p(2×1)-O/Mo(110) (0.5 ML, threefold hollow), surface Mo atom (bonded to 2 O and 10 Mo, and to O and C of the adsorbate; 1.0 Å below the adsorbate-free surface's top heavy atom) beside intact adsorbed W(CO)6, θ = 0.89 nm⁻² by r²SCAN on r²SCAN+rVV10 geometries (remark: at best metastable, as a reacted form is lower) -> ground-state Bader charge of Mo 0.83 e, net Bader charge of the core-ionized molybdenum atom, core-hole charge included 0.37 e